CoNiMgCuSe4 (space group P6_3/mmc) | r2SCAN+rVV10 | density 5.72 g/cm³ | energy above competing phases 93 meV/atom | cohesive energy 3.86 eV/atom | states at Fermi level 0.33 per eV per atom
WBi6O12 (space group R-3) | r2SCAN+rVV10 | density 9.37 g/cm³ | energy above competing phases 15 meV/atom | cohesive energy 4.61 eV/atom
Fe(OH)3·H2O (space group R3) | r2SCAN+U+rVV10 | density 2.63 g/cm³
Ti4C (space group R3m) | r2SCAN meta-GGA | density 4.52 g/cm³ | energy above competing phases 28 meV/atom | cohesive energy 5.69 eV/atom | states at Fermi level 0.63 per eV per atom
YB3O6 (space group C2/c) | r2SCAN+rVV10 | density 3.81 g/cm³ | energy above competing phases 6 meV/atom | cohesive energy 7.05 eV/atom
Ni2O3 (space group R-3c) | r2SCAN+U | density 6.03 g/cm³ | energy above competing phases 56 meV/atom | states at Fermi level 0.30 per eV per atom; vs experiment: Ni2O3 (phase not stated): density 4.84 g/cm³
BeGeW2Te6 (space group P-1) | r2SCAN+rVV10 | density 7.43 g/cm³ | energy above competing phases 33 meV/atom | cohesive energy 4.12 eV/atom | states at Fermi level 0.08 per eV per atom
Ru2Si (space group Pnma), spin polarization neglected | r2SCAN meta-GGA | density 9.81 g/cm³ | cohesive energy 6.15 eV/atom | states at Fermi level 0.726 per eV per atom; vs experiment: Ru2Si (Pnma): density 9.749 g/cm³ (X-ray)
SnPbSe3 (space group Pnma) | r2SCAN+rVV10 | density 7.09 g/cm³ | energy above competing phases 110 meV/atom | cohesive energy 3.36 eV/atom
Cr5B4 (space group P-4m2) | r2SCAN meta-GGA | density 6.43 g/cm³ | energy above competing phases 7 meV/atom | cohesive energy 5.06 eV/atom | states at Fermi level 0.46 per eV per atom
Zr3O (space group R-3m) | r2SCAN meta-GGA | density 6.64 g/cm³ | energy above competing phases 55 meV/atom | cohesive energy 6.44 eV/atom | states at Fermi level 0.61 per eV per atom
Cu2PSe4F (space group P21212) | r2SCAN+rVV10 | density 4.79 g/cm³ | energy above competing phases 30 meV/atom | cohesive energy 3.47 eV/atom | states at Fermi level 0.68 per eV per atom